Computed values

Task: estimate the PBEsol result for a V_Si^0 center (site 1 of 2) in trigonal TaSi2 (space group P3212) (27-atom cell).
Answer: density of states within about 0.4 eV of the Fermi level 0.303 states/eV per atom

Q: What does PBEsol give for hexagonal Ta3WN4 (space group P-6m2)?
A: The density of states within about 0.4 eV of the Fermi level is 0.275 states/eV per atom.

Q: What does LDA give for a Te_Sb center in trigonal ordered GaP0.5Sb0.5 (space group P3m1) (1 in 9) (remark: doubtful)?
A: The density of states within about 0.4 eV of the Fermi level is 0.132 states/eV per atom.

Task: estimate the r2SCAN result for a P_C center (site 2 of 4) in trigonal NbSi3C4 (space group P3m1) (1 in 16).
Answer: density of states within about 0.4 eV of the Fermi level 0.259 states/eV per atom

Task: estimate the PBEsol result for PdNi3Si4 (space group Pm).
Answer: density of states within about 0.4 eV of the Fermi level 0.282 states/eV per atom

Task: estimate the PBEsol result for a Pb_In center (site 5 of 5) in orthorhombic Ni6CuIn5 (space group Pmm2) (10% Pb).
Answer: density of states within about 0.4 eV of the Fermi level 0.506 states/eV per atom

Task: estimate the r2SCAN result for Zn substituting for Si (next to 6 Ni and 3 Pd) in PdNiSi (space group P31m) (1 in 9).
Answer: density of states within about 0.4 eV of the Fermi level 0.353 states/eV per atom

Q: What does r2SCAN give for tetragonal Ba2TiRuO6 (space group P4/mmm)?
A: The density of states within about 0.4 eV of the Fermi level is 0.389 states/eV per atom, the shear modulus (Hill average) is 108.9 GPa, the Young's modulus (Hill average) is 272.9 GPa, the elastic constant C11 is 320.8 GPa, the elastic constant C12 is 97.80 GPa and the elastic constant C13 is 122.1 GPa.

Q: What does r2SCAN give for orthorhombic Cs2HgGeCl6 (space group Amm2)?
A: The density of states within about 0.4 eV of the Fermi level is 0.036 states/eV per atom.

Task: estimate the PBEsol result for FePdSn2Pb2 (space group C2).
Answer: density of states within about 0.4 eV of the Fermi level 0.693 states/eV per atom, spin polarisation near the Fermi level -33.70 %, largest spin moment on one atom 2.219 μB and energy of mixing from FePdPb4 and FePdSn4 in the I422 structure 23.81 meV/atom

Q: What does r2SCAN give for a neutral Ga vacancy (6-fold site) in Pt2Ga3 (space group P-3m1) (30-atom cell)?
A: The density of states within about 0.4 eV of the Fermi level is 0.226 states/eV per atom.

Task: estimate the r²SCAN+rVV10 result for an As_Se center (site 4 of 4) in orthorhombic WHf3Se8 (space group Pmm2) (1 in 16).
Answer: density of states within about 0.4 eV of the Fermi level 0.367 states/eV per atom

Task: estimate the PBEsol result for monoclinic Fe3Ni2 (space group C2/m).
Answer: density of states within about 0.4 eV of the Fermi level 1.066 states/eV per atom, spin polarisation near the Fermi level -50.48 % and largest spin moment on one atom 2.606 μB
In experiments on Fe0.6Ni0.4 (alloy, Fm-3m), the ordered moment is 2.44 μB (polycrystal, for Fe, 298 K, disordered, neutron scattering).

Task: estimate the r2SCAN result for Nb2W2Al11Zn (space group Cm) (close pair).
Answer: density of states within about 0.4 eV of the Fermi level 0.227 states/eV per atom and interaction energy of the pair (negative for attraction) 0.184 eV

Task: estimate the MS2 result for a Pb_Sb center in marcasite-type NiSb2 (1 in 16).
Answer: density of states within about 0.4 eV of the Fermi level 0.421 states/eV per atom

Task: estimate the PBE+D3(BJ) result for trigonal ordered Ta0.25Nb0.75SSe (space group P3m1) (remark: doubtful).
Answer: density of states within about 0.4 eV of the Fermi level 0.677 states/eV per atom

Task: estimate the r2SCAN result for an Al_Si center (next to 2 Si, 3 Ti and 4 Zr) in orthorhombic ordered Zr0.5Ti0.5Si (space group Pmc21) (1 in 16).
Answer: density of states within about 0.4 eV of the Fermi level 0.362 states/eV per atom

Q: What does LDA give for hexagonal TaMoS4 (space group P-6m2) (under -1% of biaxial strain in the (0001) plane) (remark: doubtful)?
A: The density of states within about 0.4 eV of the Fermi level is 0.330 states/eV per atom.

Q: What does PBE give for C substituting for N (next to 4 Hf and 2 Ti) in Hf3TiN4 (space group I4/mmm) (1 in 16)?
A: The density of states within about 0.4 eV of the Fermi level is 0.348 states/eV per atom.

Q: What does optB88-vdW give for a B_i^0 center in C15 HfZn2 (space group Fd-3m) (24-atom cell)?
A: The density of states within about 0.4 eV of the Fermi level is 0.744 states/eV per atom.

Task: estimate the PBE result for trigonal GeSi5C5Sn (space group P3m1).
Answer: density of states within about 0.4 eV of the Fermi level 0.140 states/eV per atom

Task: estimate the PBEsol result for monoclinic IrPtNi2Si4 (space group Pm).
Answer: density of states within about 0.4 eV of the Fermi level 0.262 states/eV per atom

Q: What does LAK give for a Ta_Zr center (site 1 of 2) in rhombohedral ordered Hf0.25Zr0.5Ti0.25N (space group R3m) (12.5% Ta)?
A: The density of states within about 0.4 eV of the Fermi level is 0.345 states/eV per atom.

Q: What does vdW-DF-cx give for cubic LaB6 (space group Pm-3m)?
A: The density of states within about 0.4 eV of the Fermi level is 0.132 states/eV per atom.